{"formula": "CaNi₂Al₉", "sg": "I4₁/amd, No. 141", "xc": "r2SCAN", "absorption of a small sphere in water (400 to 700 nm) [μm²/μm³]": 12, "absorption of a small sphere in water (700 to 1350 nm) [μm²/μm³]": 2.8}